compound; symmetry; method; remark; result
rhombohedral C2 Hf2 Ti1; R3̄m, rhombohedral; PET-OMAD-S (machine-learned potential); -; "shear modulus (Hill average) 80.22 GPa; Young's modulus (Hill average) 206.1 GPa; elastic constant C11 338.7 GPa; elastic constant C12 90.76 GPa; elastic constant C13 64.05 GPa; elastic constant C33 323.6 GPa"
tetragonal Mg2 Rh4 Si1 Zn1; P4/mmm, tetragonal; AM05; doubtful: it includes the strain energy of another functional's geometry; energy of formation -0.6 eV/atom
cubic Al1 Ca3 O1; Pm3̄m, cubic; DFT (LDA); -; volume 21 Å³/atom
monoclinic Cs1 Pb2 Rb1 S1 Te2; Cm, monoclinic; DFT (r2SCAN); -; "density 5.041 g/cm³; mean distance to the nearest neighbour 3.061 Å; lattice constant a 15.71 Å; lattice constant b 5.230 Å; lattice constant c 8.565 Å; β of the conventional cell 120.5 °"